Calculations on ScVF6 (space group Fm-3m) with r2SCAN+U yield an E_form of -3.73 eV per atom. Calculations on AgCoS2 (space group R-3m) (gap: own, wavelength: 2000, thickness: 500) with r2SCAN+rVV10 with independent particles and r2SCAN+rVV10's gap, at 2000 nm yield a n(2000 nm) of 3.79 and a birefringence (λ = 2000 nm) of 0.044.